DFT results

formula	case	functional	remark	lower bound on log₁₀(r_TiN(100)/r_Al2O3) at 250 °C	upper bound of the log10 uptake-rate ratio of TiN(100) to Al2O3 at 250 °C
pristine TiN(100) against an amorphous Al2O3 surface carrying 7.2 OH groups per nm²	initial uptake of MoOCl4 after the inhibitor acetic acid (100 Pa; a full layer wherever it stays), precursor at 10 Pa	transition-state theory on r²SCAN+rVV10 (no better than guessing on published processes)	this method missed its lab check on sticking probabilities; first steps on ideal surfaces, not a film's selectivity; one patch of a glass that a learned potential made; the limits are for a further step that takes 1 s or no time; the slab has a lower form; this approach missed its lab check on selectivity; uptake on TiN(100) is rough	15.8	21.4